First-principles data

DFT-r2SCAN predicts that chromium replacing tantalum (CrTa) in ferroelectric strontium bismuth tantalum oxide has a nearest-neighbour Cr–O distance, charge state +1 of 1.66 angstrom, an off-centre displacement of the Cr atom at charge +1 of 0.19 angstrom, a nearest-neighbour Cr–O distance, charge state -2 of 1.96 angstrom and an off-centre displacement of the Cr atom at charge -2 of 0.08 angstrom. DFT-HSE06 predicts that chromium replacing lead (CrPb) in tetragonal lead(II) titanate (space group P4mm, no. 99) (remark: this charge state isn't settled) has a nearest-neighbour Cr–O distance, charge state -2 of 1.96 angstrom and an off-centre displacement of the Cr atom at charge -2 of 1.19 angstrom.